Calculated properties

Formula  Space group  System  Theory  m_e* [m_e]
rhombohedral InAl₆Sb₇  R3  same cell size and shape as InGa₆Sb₇  HSEsol  0.29